[r2SCAN and r2SCAN+rVV10] C3H9Cl3GaOP in Cc, No. 9: highest longitudinal-optic (LO) polar mode frequency = 3143 1/cm
[r2SCAN and HSE06] SrVHO2 in P4/mmm, No. 123: highest longitudinal-optic (LO) polar mode frequency = 1676 1/cm